DFT results

Q: What does r2SCAN give for Nb5RuSiGe (Pmm2) (1:1 superlattice)?
A: The mean distance from Si to its 12 nearest neighbours is 2.819 Å.